When a tungsten atom occupying a germanium lattice site in rutile germanium dioxide [P4_2/mnm] (q = +1, S = 1/2, no electron-phonon scattering, orientational average) is calculated with HSE06 (partly with r2SCAN force constants) + T-matrix and Boltzmann transport (remark: the same calculation in r2SCAN missed its lab check on dopants that give free carriers; the defect's scattering is probably a little low; leaves out scattering by the defect's spin or reorientation), the defect concentration giving ΔκL/κL,0 = −10% at room temperature is 2.8e+19 cm^-3 and the defect concentration giving ΔκL/κL,0 = −50% at room temperature is 5.4e+20 cm^-3.
When the reaction SiH2I2* → SiH2I* + I* on Si-terminated IrSi(011) (axes b < a < c) precovered with 7.6 Si per nm² (slab cell with a surface area of 1.57 nm²) is calculated with RPBE//rev-vdW-DF2 (remark: the surface itself rearranges; DFT didn't follow the whole path), the reverse barrier height, Eb,rev, from products at infinite separation on the surface is 1.20 eV.
When a rhodium atom occupying a titanium lattice site in antiferrodistortive strontium titanate (spin magnetic moments of 3 and 2 μB in charge states +2 and +1, respectively) is calculated with DD-r2SCAN (remark: the carrier changes its orbital on the way; depends on the cell's size; may include a distortion of the host itself; such barriers missed their lab check, and real ones can be far lower), the Marcus-theory energy barrier to electron capture, initial charge +2 is 1.55 eV, the classical hole trapping barrier from configuration-coordinate potential energy curves, defect charge +1 before capture is 0.00 eV and the ΔEb for h⁺ capture (Marcus), initial charge state +1 is 0.00 eV.
We ran DD-PBE0 on HSE06 geometries on yttrium on a lattice site in diamond (carbon) (charge 0, spin 1/2, about Cs symmetry, nucleus: C with 4 C at 1.49 to 1.59 Å and 1 Y at 2.43 Å, 1.49 Å from the atom with the most spin, mean of 2 alike) and found that its isotropic HFCC for ¹³C is -12.5 MHz, its b(¹³C) (where A∥ = a + 2b) is 1.21 MHz and its net unpaired spin inside the atomic Voronoi polyhedron is 0.001 electrons.